Computed values

r²SCAN gives Ni3Ir in Imm2 a Ni–Ni nearest-neighbor distance of 2.52 Å and a Ni–Ir nearest-neighbor distance of 2.53 Å.
r2SCAN+U gives Ag3 Co4 O12 Y1 in Im3̄, no. 204 a second-order elastic constant C11 of 424 GPa, a second-order elastic constant C12 of 136 GPa and a second-order elastic constant C44 of 120 GPa.
r²SCAN gives Ag1 Al5 La1 in P4/mmm, no. 123 an Ag–Al nearest-neighbor distance of 2.66 Å, an Al–Al nearest-neighbor distance of 2.85 Å and a La–Al nearest-neighbor distance of 3.09 Å.
r²SCAN gives Ir1 Mo1 Zr2 in P4/mmm, no. 123 an EFG tensor eigenvalue Vzz for Zr of 1.75 ×10²¹ V/m², a quadrupole asymmetry parameter for zirconium of 0.67, an absolute value of the nuclear quadrupole coupling constant of zirconium of 7.46 MHz, a highest-frequency Zr NQR line of 2.09 MHz, an EFG tensor eigenvalue Vzz for Mo of -5.35 ×10²¹ V/m² and a quadrupole asymmetry parameter for molybdenum of 0.00.